glassy AlSiOxNy (Al:Si = 50:50, O:N = 90:10) by r²SCAN+rVV10 (remark: a learned potential made the glass; this method failed its lab check; its conductivities tend to be low) -> Allen–Feldman thermal conductivity κAF at 300 K 1.12 W/m·K, thermal diffusivity (300 K) 0.538 mm²/s
glassy Ge0.11As0.16Te0.73 by r²SCAN+rVV10 (remark: a learned potential made the glass; this method failed its lab check; its conductivities tend to be low) -> Allen–Feldman thermal conductivity κAF at 300 K 0.130 W/m·K, thermal diffusivity (300 K) 0.111 mm²/s
glassy silicon-carbon (30 at.% Si and 70 at.% C, 2.770 g/cc) by r²SCAN+rVV10 (remark: a learned potential made the glass; this method failed its lab check; its conductivities tend to be low) -> Allen–Feldman thermal conductivity κAF at 300 K 1.21 W/m·K, thermal diffusivity (300 K) 0.574 mm²/s
glassy HfSiOxNy (Hf:Si = 91:9, O:N = 78:22) by r²SCAN+rVV10 (remark: a learned potential made the glass; this method failed its lab check; its conductivities tend to be low) -> Allen–Feldman thermal conductivity κAF at 300 K 0.771 W/m·K, thermal diffusivity (300 K) 0.315 mm²/s
an amorphous solid of 67.5% SiO2, 32.5% Na2O by moles by r²SCAN+rVV10 (remark: a learned potential made the glass; this method failed its lab check; its conductivities tend to be low) -> Allen–Feldman thermal conductivity κAF at 300 K 0.715 W/m·K, thermal diffusivity (300 K) 0.364 mm²/s
amorphous Hf88Si12 oxynitride with 50% N by r²SCAN+rVV10 (remark: a learned potential made the glass; this method failed its lab check; its conductivities tend to be low) -> Allen–Feldman thermal conductivity κAF at 300 K 0.781 W/m·K, thermal diffusivity (300 K) 0.319 mm²/s
glassy Zr0.5Bi0.28Ti0.22O1.86 by r²SCAN+rVV10 (remark: a learned potential made the glass; this method failed its lab check; its conductivities tend to be low) -> Allen–Feldman thermal conductivity κAF at 300 K 0.793 W/m·K, thermal diffusivity (300 K) 0.337 mm²/s
glassy AlLaOxNy (Al:La = 77:23, O:N = 76:24) by r²SCAN+rVV10 (remark: a learned potential made the glass; this method failed its lab check; its conductivities tend to be low) -> Allen–Feldman thermal conductivity κAF at 300 K 0.989 W/m·K, thermal diffusivity (300 K) 0.448 mm²/s